[LAK on r²SCAN geometries] InGaZnO4 in the amorphous phase, O atom (bonded to 2 Ga and 2 Zn; 3.36 Å from the defect) at an O vacancy (charge +2; the missing O was bonded to 2 Ga and 1 Zn; nearest metals Ga at 2.3 Å, Zn at 2.4 Å, Ga at 2.4 Å, Ga at 3.1 Å and In at 3.5 Å) (remark: such values missed their lab check; a learned potential made the glass): C_Q(¹⁷O) = 3.30 MHz